First-principles data

hexagonal Cd1 P1 Rb1 in P6₃/mmc (on the lattice of KCdP) was studied in r2SCAN meta-GGA (remark: without LO-TO splitting), where its highest zone-center phonon equals 282 cm-1.
rhombohedral Sb2 Se2 Te1 in R3m was studied in SevenNet-l3i5+D3(BJ) (machine-learned potential) (remark: without LO-TO splitting), where its highest zone-center phonon equals 192 cm-1.
Within DFT-LDA, orthorhombic Ge1 Hf3 O8 in Pmmm is found to have a theoretical smallest direct gap of 1.502 eV.
Within PET-MAD-S 1.6 (machine-learned potential), γ-WO₃ (remark: doubtful: this method may have relaxed the cell to another structure than the given one) is found to have a lowest optical phonon at the zone centre (negative if imaginary) of 40.08 cm⁻¹.
Within HSEsol, Mg3ZnO4 in C2/m (-1.5% biaxial strain in the (100) plane) is found to have a theoretical smallest direct gap of 5.679 eV.
Within PET-OMAD-S (machine-learned potential), tetragonal Mg1 Se4 Si1 Tl2 in I-42m (+2% biaxial strain in the (001) plane, other dimensions held) is found to have an energy relative to the unstrained cell of 3.733 meV/atom and a mean in-plane stress, positive in tension of 1.106 GPa.
tetragonal Rh3 Ti2 Y1 in P4/mmm was studied in DFT (PBEsol), where its lowest optical phonon at the zone centre (negative if imaginary) equals 72.39 cm⁻¹, its resistivity from phonons at 300 K (in the basal plane) equals 47.18 μΩ cm, its resistivity from phonons at 300 K (along c) equals 108.8 μΩ cm, its electron-phonon coupling constant λ equals 0.709 and its electrons' mean free path at 300 K equals 3.154 nm.
Within HSEsol, Mg2YSi2 in P4/mmm (+1.6% biaxial strain in the (001) plane, other dimensions held) is found to have a density of states within about 0.2 eV of the Fermi level of 0.260 states/eV per atom, an energy relative to the unstrained cell of 5.736 meV/atom and a mean in-plane stress, positive in tension of 2.837 GPa.
Within DFT (PBEsol), rhombohedral Au1 Ir1 S2 in R-3m (remark: without LO-TO splitting) is found to have a highest zone-center phonon of 460 cm-1.
tetragonal Bi1 F4 Fr2 H2 K1 in I4/mmm was studied in DFT (PBEsol), where its hole mass (harmonic mean over directions) equals 0.855 m_e.
LiYTe2 in I41/amd was studied in PET-OMat-S (machine-learned potential), where its shear modulus (Hill average) equals 22.32 GPa, its Young's modulus (Hill average) equals 54.94 GPa, its elastic constant C11 equals 95.65 GPa, its elastic constant C12 equals 17.79 GPa, its elastic constant C13 equals 12.56 GPa and its elastic constant C33 equals 47.20 GPa.
monoclinic Bi1 Mg2 P3 Si2 in C2 was studied in r2SCAN meta-GGA (remark: doubtful), where its mean electronic relative permittivity equals 9.554 and its long-wavelength refractive index (mean over directions) equals 3.091.